Simulation summary

HSE gives AsAu2S4Sb (P1) (remark: doubtful: it includes the strain energy of another functional's geometry) an energy of mixing from AuSbS2 and AuAsS2 in the P-1 structure of 4.262 meV/atom.